First-principles data

According to LDA, Cu1 Ni1 Sn4 in P4/mmm has a density of states within about 0.4 eV of the Fermi energy of 0.406 states/eV per atom. According to PBEsol, Ag1 Cu1 Pd3 Sb1 in Pmmm (1/1 superlattice) has a density of states within about 0.4 eV of the Fermi energy of 0.385 states/eV per atom, a shear modulus (VRH average) of 49.30 GPa, a VRH Young's modulus of 134.1 GPa, a Poisson's ratio (Voigt–Reuss–Hill average) of 0.360, a longitudinal sound velocity vl (polycrystalline) of 4.523 km s⁻¹ and a transverse elastic wave velocity in the polycrystal of 2.114 km s⁻¹. According to r2SCAN+SOC, WC2 in R-3m has a density of states within about 0.4 eV of the Fermi energy of 0.281 states/eV per atom. According to r2SCAN+rVV10, Co1 Pt1 Rh1 W1 in Ama2 (1/1 superlattice) has a density of states within about 0.4 eV of the Fermi energy of 0.656 states/eV per atom, a spin polarisation in the vicinity of the Fermi level of -1.31 % and a maximum spin magnetic moment on a single atom of 1.563 Bohr magnetons. According to rVV10, Mn2AlIn in P4/mmm has a density of states within about 0.4 eV of the Fermi energy of 0.622 states/eV per atom, a spin polarisation in the vicinity of the Fermi level of -36.98 %, a maximum spin magnetic moment on a single atom of 2.660 Bohr magnetons, a magnetocrystalline anisotropy per atom (positive favours an easy axis over an easy plane) of 0.246 meV/atom, a magnetocrystalline anisotropy energy density (positive for an easy axis) of 2.571 MJ/m³ and an orbital moment of the most magnetic element of 0.022 Bohr magnetons. At the PBEsol level, Pd4GeSi in P4/mmm shows a density of states within about 0.4 eV of the Fermi energy of 0.375 states/eV per atom. According to r²SCAN, Co3 Pt1 in Pmmn has a density of states within about 0.4 eV of the Fermi energy of 0.645 states/eV per atom, a spin polarisation in the vicinity of the Fermi level of -60.82 % and a maximum spin magnetic moment on a single atom of 2.018 Bohr magnetons. According to HSE06, Cu2 Ge1 Ni2 Si1 Sr2 in P3m1 (1/1 superlattice) has a density of states within about 0.4 eV of the Fermi energy of 0.348 states/eV per atom.